Computed values

rev-vdW-DF2//r²SCAN+rVV10 gives the reaction HfCp(OMe)3 → Hf(C5H5)(OMe)2* + OMe* (opening one of the surface's Si-Si bonds; HfCp(OMe)3 = (cyclopentadienyl)trimethoxohafnium) on Si(100)-(2×1) with H-Si-Si-H surface dimers (one H per dimer atom) (simulation cell cross-section 1.18 nm²) (remark: r2SCAN+rVV10 missed its lab check on barriers; a lower path may exist) a transition-state energy relative to the adsorbed state of 2.08 eV and an ETS relative to the separated reactants of 1.56 eV.

ωB97M-V//r²SCAN+rVV10 gives the reaction O-Hf(MeCp)2(OMe)* → O-HfH(MeCp)2* + H2C=O (β-hydride elimination; following O-H* + Hf(MeCp)2Me(OMe) → O-Hf(MeCp)2(OMe)* + CH4; the grafted Hf is bonded to one O of the surface) on α-cristobalite SiO2(101) with 4.9 single Si-OH groups per nm² (periodic surface cell, 1.63 nm²) (remark: not checked against measurements; a lower path may exist) a reaction barrier of 2.77 eV and a backward barrier from the adsorbed products of 0.47 eV.